Task: estimate the r2SCAN shifted to the HSE06 gap result for Bi<sub>2</sub>Ni<sub>2</sub>TiMg (space group I-42d, No. 122).
Answer: ordinary refractive index at 589 nm 4.28 and n<sub>c</sub>(589 nm) 4.49

Q: What does r2SCAN shifted to the HSE06 gap give for BaNaP<sub>3</sub>O<sub>6</sub>N<sub>3</sub>H<sub>3</sub> (space group C2/m, No. 12)?
A: The refractive index for 589 nm light polarised parallel to the b-axis is 1.66, the n (λ = 589 nm, E at 5° to c) is 1.67 and the 589 nm index of refraction with vibration direction approximately normal to (100) is 1.69.

Q: What does r2SCAN+rVV10 shifted to the HSE06 gap give for C<sub>16</sub>H<sub>26</sub>Cl<sub>4</sub>N<sub>2</sub>O<sub>8</sub>Pt (space group P-1, No. 2)?
A: The refractive index at 589 nm for light polarized at 57° to b is 1.64, the refractive index at 589 nm for light polarized at 35° to b is 1.79 and the n (λ = 589 nm, E at 44° to c) is 1.96.

Q: What does r2SCAN+rVV10 shifted to the HSE06 gap give for GdCl<sub>4</sub> (space group C2/m, No. 12)?
A: The refractive index for 589 nm light polarised parallel to the b-axis is 1.69, the n (λ = 589 nm, E at 40° to c) is 1.70 and the real part of the refractive index at 589 nm with the electric field 30° off the a axis is 1.85.

Task: estimate the r2SCAN shifted to the HSE06 gap result for LiEu<sub>4</sub>C<sub>3</sub>N<sub>6</sub>I<sub>3</sub> (space group P6<sub>3</sub>/mmc, No. 194).
Answer: ordinary refractive index at 589 nm 2.26 and n<sub>c</sub>(589 nm) 2.14

Q: What does r2SCAN+rVV10 shifted to the HSE06 gap give for C<sub>8</sub>H<sub>13</sub>ClN<sub>2</sub>O<sub>4</sub>Pd (space group P2<sub>1</sub>/m, No. 11)?
A: The n (λ = 589 nm, E at 46° to c) is 1.57, the refractive index for 589 nm light polarised parallel to the b-axis is 1.70 and the real part of the refractive index at 589 nm with the electric field 39° off the a axis is 1.76.

Q: What does r2SCAN+rVV10 shifted to the HSE06 gap give for Rb2LiRhBr6 (space group P-3m1)?
A: The ordinary refractive index at 589 nm is 2.05 and the n<sub>c</sub>(589 nm) is 2.02.

Task: estimate the r2SCAN shifted to the HSE06 gap result for Nd2MgIrO6 (space group P21/c).
Answer: n (λ = 589 nm, E at 48° to c) 1.13, refractive index for 589 nm light polarised parallel to the b-axis 0.96 and real part of the refractive index at 589 nm with the electric field 13° off the a axis 1.31

Task: estimate the r2SCAN shifted to the HSE06 gap result for AgYS<sub>2</sub> (space group P-42<sub>1</sub>m, No. 113).
Answer: ordinary refractive index at 589 nm 2.79 and n<sub>c</sub>(589 nm) 2.69

Task: estimate the r2SCAN+rVV10 shifted to the HSE06 gap result for MnGeS<sub>3</sub> (space group P2<sub>1</sub>/c, No. 14).
Answer: refractive index for 589 nm light polarised parallel to the b-axis 2.39, real part of the refractive index at 589 nm with the electric field 12° off the a axis 2.39 and n (λ = 589 nm, E at 15° to c) 2.42

Q: What does r2SCAN shifted to the HSE06 gap give for Bi<sub>3</sub>O<sub>7</sub>P (space group C2/m, No. 12)?
A: The refractive index for 589 nm light polarised parallel to the b-axis is 2.19, the 589 nm index of refraction with vibration direction approximately normal to (100) is 2.25 and the n (λ = 589 nm, E at 7° to c) is 2.26.

Task: estimate the r2SCAN shifted to the HSE06 gap result for NaBiS<sub>2</sub>O<sub>8</sub> (space group P2<sub>1</sub>/m, No. 11).
Answer: refractive index for 589 nm light polarised parallel to the b-axis 1.74, real part of the refractive index at 589 nm with the electric field 42° off the a axis 1.77 and n (λ = 589 nm, E at 48° to c) 1.80

Task: estimate the r2SCAN+U shifted to the HSE06 gap result for SrMgVP<sub>2</sub>O<sub>8</sub> (space group P-1, No. 2).
Answer: refractive index at 589 nm for light polarized at 28° to b 1.69, real part of the refractive index at 589 nm with the electric field 42° off the a axis 1.70 and n (λ = 589 nm, E at 48° to c) 1.71

Task: estimate the r2SCAN shifted to the HSE06 gap result for PuCd<sub>2</sub>MgO<sub>6</sub> (space group R3, No. 146).
Answer: ordinary refractive index at 589 nm 2.27 and n<sub>c</sub>(589 nm) 2.20

Task: estimate the r2SCAN+rVV10 shifted to the HSE06 gap result for SrCs<sub>4</sub>H<sub>6</sub> (space group R-3c, No. 167).
Answer: ordinary refractive index at 589 nm 1.76 and n<sub>c</sub>(589 nm) 1.77

Q: What does r2SCAN+U+rVV10 shifted to the HSE06 gap give for Co<sub>2</sub>Fr<sub>6</sub>O<sub>5</sub> (space group Cm, No. 8)?
A: The n (λ = 589 nm, E at 30° to c) is 2.03, the refractive index for 589 nm light polarised parallel to the b-axis is 2.05 and the real part of the refractive index at 589 nm with the electric field 36° off the a axis is 2.11.

Q: What does r2SCAN+U+rVV10 shifted to the HSE06 gap give for MoS2Br12 (space group C2/m)?
A: The real part of the refractive index at 589 nm with the electric field 21° off the a axis is 2.55, the refractive index for 589 nm light polarised parallel to the b-axis is 2.77 and the n (λ = 589 nm, E at 17° to c) is 3.17.

Q: What does r2SCAN shifted to the HSE06 gap give for La2HfN2Te2 (space group I4/mmm)?
A: The ordinary refractive index at 589 nm is 3.56 and the n<sub>c</sub>(589 nm) is 3.86.

Q: What does r2SCAN shifted to the HSE06 gap give for LuAgSe2 (space group P-3m1)?
A: The ordinary refractive index at 589 nm is 3.12 and the n<sub>c</sub>(589 nm) is 3.10.

Q: What does r2SCAN shifted to the HSE06 gap give for NaSr2NpO6 (space group P21/c)?
A: The n (λ = 589 nm, E at 9° to c) is 2.00, the refractive index for 589 nm light polarised parallel to the b-axis is 2.01 and the 589 nm index of refraction with vibration direction approximately normal to (100) is 2.02.

Task: estimate the r2SCAN+rVV10 shifted to the HSE06 gap result for C<sub>18</sub>H<sub>16</sub>O<sub>4</sub> (space group P-1, No. 2).
Answer: real part of the refractive index at 589 nm with the electric field 49° off the a axis 1.58, real part of the refractive index at 589 nm with the electric field 43° off the a axis 1.92 and n (λ = 589 nm, E at 29° to c) 1.96

Task: estimate the r2SCAN+rVV10 shifted to the HSE06 gap result for Tm<sub>2</sub>LaRb<sub>3</sub>S<sub>6</sub> (space group C2/m, No. 12).
Answer: refractive index at 589 nm normal to the ab plane 2.16, refractive index for 589 nm light polarised parallel to the b-axis 2.27 and RI at 589 nm (along a) 2.27

Task: estimate the r2SCAN+U shifted to the HSE06 gap result for SrNi<sub>3</sub>C<sub>4</sub>O<sub>12</sub> (space group R32, No. 155).
Answer: ordinary refractive index at 589 nm 1.84 and n<sub>c</sub>(589 nm) 1.64

Q: What does r2SCAN shifted to the HSE06 gap give for PaSe<sub>2</sub>O<sub>6</sub>F (space group C2/c, No. 15)?
A: The n (λ = 589 nm, E at 9° to c) is 1.89, the refractive index for 589 nm light polarised parallel to the b-axis is 1.91 and the 589 nm index of refraction with vibration direction approximately normal to (100) is 2.00.